{"compound": "Cd5STe4(11-20) slab", "space_group": "R3m, No. 160", "system": "d_slab = 6.9 Å", "method": "r²SCAN", "electron affinity [eV]": 3.8}
{"compound": "InSbTe3", "system": "sheet", "method": "GGA-PBE", "remark": "doubtful", "electron affinity [eV]": 4.9}
{"compound": "tetragonal silver gallium disulfide(110) slab", "system": "d_slab = 10.0 Å", "method": "PBE+D3(BJ)", "electron affinity [eV]": 3.9}
{"compound": "Sc2YN3(010) slab", "space_group": "C2/m, No. 12", "system": "d_slab = 9.9 Å", "method": "GGA-PBE", "electron affinity [eV]": 2.3}
{"compound": "argentic oxide (AgO)", "space_group": "P21/c, No. 14", "system": "(001) face, d_slab = 10.7 Å", "method": "PBE+D3(BJ)", "electron affinity [eV]": 5.8}
{"compound": "AlGaN2(11-20) slab", "space_group": "P3m1, No. 156", "system": "d_slab = 7.9 Å", "method": "PBEsol+D3", "electron affinity [eV]": 3.5}
{"compound": "GaCsSe3(010) slab", "space_group": "P21/c, No. 14", "system": "d_slab = 19.2 Å", "method": "GGA-PBEsol", "electron affinity [eV]": 2.5}
{"compound": "GaIn2PAs2(11-20) slab", "space_group": "P3m1, No. 156", "system": "d_slab = 8.4 Å", "method": "HSE", "electron affinity [eV]": 3.8}